Calculated properties

Crystal, Symmetry, Case, Method, Atomic volume [Å³/atom]
CdMgSTe, #119, under 6 GPa pressure, DFT (r2SCAN), 21.6
Ag4Ga4S6TeSe, #1, -, DFT (r2SCAN), 22.9
MgZnGa, #107, -, DFT (r2SCAN), 17.6
Hf2NiSi2, C2/m, -1.2% biaxial strain in the (001) plane, HSE12s, 15.3